Calculated properties

formula, theory, depth of the (+/−) charge transition level [eV], defect correlation energy U [eV], energy for optical ionization [eV]
S in Al48N48 at −1% strain, "VASP (PBEsol, Makov-Payne)", -0.0715, 0.343, 0.637